Calculated properties

r2SCAN ΔSCF on r2SCAN+rVV10 geometries predicts that a surface Ta atom (bonded to 5 N, and to Cl and Ta of the adsorbate; 0.5 Å below the adsorbate-free surface's top heavy atom; one of 2 alike) beside intact adsorbed TaCl5 on clean (100) facet of the cubic polymorph of TaN (distorted structure) (coverage 0.65 per nm²) (remark: its lab check passed, but had no case like this; the thin slab distorts; the surface is metastable, as it has a lower form; the slab is probably too thin, so it may be 0.4 eV off) has a ΔEB(Ta 4f7/2) relative to the substrate line of -0.17 eV, an initial-state component of the Ta 4f7/2 binding energy shift with respect to the substrate line of -0.33 eV and a core-hole screening contribution to the Ta 4f7/2 BE shift relative to the substrate signal of 0.16 eV.